crystal	case	theory	result
otherwise Br-covered Si(001)-2×1	reaction B2H6(g) → BH3* + BH3(g) (dissociative adsorption) at the two atoms of one dimer (bare Si and bare Si), 2.36 nm² cell	r2SCAN+rVV10	zero-point vibrational energy (ZPVE) correction to the adsorption energy of the reactant before it reacts 0.03 eV; zero-point energy correction to the reaction energy from the separated reactants to the separated products -0.18 eV
otherwise H-covered 4H-SiC(000-1) with bilayer steps	reaction SiH3CH3(g) → SiH2CH3* + H* (dissociative adsorption; SiH2CH3 goes to the C atom and H to the Si atom) at an atom of a step's edge and the lower terrace's nearest (bare Si and bare C), 2.62 nm² cell	r2SCAN+rVV10	zero-point vibrational energy (ZPVE) correction to the adsorption energy of the reactant before it reacts 0.05 eV; change in the product's energy relative to the separated reactants on including ZPE 0.15 eV
bare (1̄11) surface of monoclinic HfO₂	etch step CCl4(g) → CCl3 (near the surface, with no covalent bond to it) + Cl (on 1 Hf), where the CCl3 is held as a cation (CCl4 breaking its C-Cl bond), 1.31 nm² cell	r2SCAN+rVV10	ΔZPE_ads (before reaction) 0.03 eV; zero-point correction to ΔE_r, infinitely separated reactants to product 0.03 eV